DFT results

| Crystal | Space group | System | Method | Remark | Result |
|---|---|---|---|---|---|
| Al | I4/mmm | substitutional vanadium, 1/36 substitution | DFT (PBEsol) | - | density of states within about 0.4 eV of the Fermi level 0.433 states/eV per atom |
| Mg6VFeO8 | P4/mmm | - | r2SCAN meta-GGA | doubtful: the run may have ended in a false, metastable or unconverged electronic or spin state | density of states within about 0.4 eV of the Fermi level 0.231 states/eV per atom; spin polarisation near the Fermi level -17.69 %; largest spin moment on one atom 3.449 μB |
| TaNb2Fe8Al | P3m1 | neutral Nb vacancy (next to 3 Al, 12 Fe and 1 Ta), calculated in a cell of 36 atoms | DFT (PBEsol) | - | density of states within about 0.4 eV of the Fermi level 1.196 states/eV per atom; spin polarisation near the Fermi level -2.59 %; net spin moment of the cell 18.15 μB; largest spin moment on one atom 1.198 μB |
| Ta9MoNb2C6 | P3m1 | middle pair | HISS | - | density of states within about 0.4 eV of the Fermi level 0.236 states/eV per atom |
| A15 Ta3Sn | - | - | r2SCAN meta-GGA | - | density of states within about 0.4 eV of the Fermi level 0.917 states/eV per atom |
| Mn5Cr3Co4Ge4 | P-43m | - | MS-PBEl | doubtful | density of states within about 0.4 eV of the Fermi level 0.279 states/eV per atom; spin polarisation near the Fermi level 92.52 %; largest spin moment on one atom 3.041 μB |
| Mn5Si3-type Nb5Si3 | - | - | optB88-vdW | - | density of states within about 0.4 eV of the Fermi level 0.723 states/eV per atom |
| Y8Ru | P-62m | - | HSEsol | - | density of states within about 0.4 eV of the Fermi level 0.969 states/eV per atom |